Computed values

1. In2TeSe [P-6m2]: DFT-HSE06 calculated minimum direct energy gap 0.70 eV
2. Hg2InSbTe2 [P3m1]: r2SCAN with spin-orbit coupling r2SCAN+SOC band gap 0.00 eV
3. CrBi3As [Cc]: r2SCAN+rVV10 ΔEf 0.14 eV per atom
4. HgMoSe2 [P-6m2]: AFQMC on cohesion (against r2SCAN+rVV10) cohesive energy correction ΔE_coh from AFQMC 0.17 eV per atom
5. Mn2TiSi [P4/mmm]: OFR2 density ρ 6.52 g/cm3, DOS at EF 0.53 per eV per atom
6. TiAg4 [I4/m], (110) surface plane: DFT-r2SCAN specific surface energy 1.37 J/m2
7. ZrMo2O5 [P1]: DFT-r2SCAN density ρ 6.34 g/cm3, decomposition energy (negative if stable) 101 meV per atom, cohesive energy of the solid 6.38 eV per atom, DOS at EF 0.12 per eV per atom
8. CdZn4Te5 [R3m]: HSE06+D3 net magnetic moment μ 0.00 μB per atom